Calculated properties

Task: estimate the transition-state theory on r²SCAN+rVV10 result for dimethylbis(methylcyclopentadienyl)hafnium adsorbed on a full inhibitor layer of bis(dimethylamino)dimethylsilane (bound by SiMe2(NMe2)2 + H* → SiC4H12N* + C2H7N; 2.1 per nm²) on amorphous SiO2 with 4.1 OH per 100 Å² of surface (1.45 nm² cell, gas at 10 Pa) (remark: not checked against measurements; one patch of a glass that a learned potential made; the slab has a lower form; with estimated vibrations).
Answer: log10(θ) at adsorption-desorption equilibrium for the intact molecule, 250 °C, reactions ignored -6.9